First-principles data

When a F_i-O_i pair in diamond-cubic germanium (Cs-symmetric defect with net charge +1, using measured cell parameters) is calculated with r2SCAN, the average O–Ge bond length (2 bonds of the defect O, 64-site supercell, single k-point) is 1.795 angstrom, the minimum F-Ge bond distance at the defect in the 64-site cell with one k-point is 1.883 angstrom and the net spin magnetic moment is 0 Bohr magnetons.